{"formula": "ordinary-density a-SiO₂ constructed with a bond-switching algorithm", "case": "reaction Si-O + H2 → Si-H + H-O of one molecule with one Si-O bond, at the bond giving the lowest saddle point located", "xc": "rev-vdW-DF2 on r2SCAN+rVV10 geometries", "remark": "barely checked against measurements; the glass is a bond-switching model; probably about 0.2 eV too low, to judge by coupled cluster on molecules; the attacked bond doesn't fully break", "reaction barrier measured from the molecule's most stable state beside the bond [eV]": 1.93}
{"formula": "a-In-Ga-O (cation ratio In:Ga = 1:1)", "case": "O atom (bonded to 3 Ga; 2.66 Å from the defect) at an O vacancy (charge +2; the missing O was bonded to 1 In and 2 Ga; nearest metals In at 2.4 Å, Ga at 2.9 Å, In at 3.3 Å, Ga at 3.4 Å and Ga at 3.5 Å)", "xc": "HSE06 on r2SCAN geometries", "remark": "such values missed their lab check; a learned potential made the glass; includes a lasting rearrangement of the glass", "¹⁷O QCC (C_Q) [MHz]": 5.05}
{"formula": "the reaction Ru(PhEt)* + O* → Ru* + cyclo[C(CH2CH3)CH(O)CHCHCHCH]* on Ru(10-15)", "case": "PhEt: ethylbenzene", "xc": "harmonic transition-state theory on rev-vdW-DF2", "remark": "this method missed its lab check on barriers; an adsorbate's ring lies on the surface, and has nearly left its metal; the barrier may be too low, as DFT didn't follow the whole path; a much lower path may exist; only an estimate, as no saddle converged", "log10 k_fwd (s⁻¹ per site, unit coverages) at 200 °C": -19.4, "log10 k_fwd (s⁻¹ per site, unit coverages) at 300 °C": -13.5, "log10 k_fwd (s⁻¹ per site, unit coverages) at 400 °C": -9.4}
{"formula": "reaction Mo((CH3)3CN)2(N(CH3)2)2* → Mo((CH3)3CN)(N(CH3)2)2* + (CH3)3CN* on Si-terminated Mo5Si3(110)", "xc": "rev-vdW-DF2", "Mo-N bond length in the transition state (breaking bond) [angstrom]": 2.95, "magnitude of the imaginary vibrational wavenumber at the saddle point, slab kept rigid [cm⁻¹]": 94, "net Bader charge of the adsorbate at the transition state [e]": -1.74, "ZPE correction to Ea,fwd [eV]": -0.07}
{"formula": "a single Zr adatom at a B step (with a triangular microfacet) of Ti(0001)", "xc": "transition-state theory on PBEsol", "remark": "the same calculation in r2SCAN+rVV10 missed its lab check on barriers; only a scale, as the barrier is under 3 kT", "per-path rate constant for adatom hopping on the terrace at 25 °C [s⁻¹]": 5.3e+10, "per-path rate constant for adatom hopping on the terrace at 100 °C [s⁻¹]": 9.7e+10, "per-path rate constant for adatom hopping on the terrace at 250 °C [s⁻¹]": 1.9e+11, "per-path rate constant for adatom hopping on the terrace at 400 °C [s⁻¹]": 2.8e+11}
{"formula": "amorphous In-Ga-Zn oxide (In:Ga:Zn = 1:2:1)", "case": "Ga atom (bonded to 4 O; to 5 O without the defect; 3.73 Å from the defect) at interstitial H (charge -1; as a hydroxyl; nearest metals Zn at 2.5 Å, Ga at 2.5 Å, Ga at 2.6 Å, Zn at 2.9 Å and Ga at 3.1 Å)", "xc": "HSE06 on r2SCAN geometries", "remark": "such values missed their lab check; a learned potential made the glass; it may ionize in a larger cell; metals trap two of the electrons, and in HSE06 such forms are almost never as stable as charge +1; includes a lasting rearrangement of the glass", "nuclear quadrupole coupling constant C_Q of ⁷¹Ga [MHz]": -17.9}
{"formula": "a-Ga-Zn-O (cation ratio Ga:Zn = 5:1)", "case": "Ga atom (bonded to 4 O; 3.01 Å from the defect) at an O vacancy (charge +2; the missing O was bonded to 3 Ga; nearest metals Ga at 1.5 Å, Ga at 2.0 Å, Ga at 2.8 Å, Ga at 3.0 Å and Ga at 3.4 Å)", "xc": "r2SCAN", "remark": "not checked against measurements; a learned potential made the glass; without the cell's charged background, about 0.2 eV higher per unit of positive charge; with the core hole its sign may differ", "initial-state Ga 1s core-level binding energy shift relative to the Ga average in the defect-free film [eV]": -0.26, "initial-state Ga 1s core-level binding energy shift relative to the same atom in the defect-free structure [eV]": -0.27}
{"formula": "reaction H2O* + O* → 2 OH* on Al-terminated D023-ZrAl3(110)", "xc": "harmonic transition-state theory on rev-vdW-DF2", "remark": "this method missed its lab check on barriers; the barrier may be too low, as DFT didn't follow the whole path", "log10 k_fwd (s⁻¹ per site, unit coverages) at 200 °C": 11.1, "log10 k_fwd (s⁻¹ per site, unit coverages) at 300 °C": 11.3, "log10 k_fwd (s⁻¹ per site, unit coverages) at 400 °C": 11.3, "300 °C reverse rate constant per site at unit coverages, log10(k/s⁻¹)": 4.3}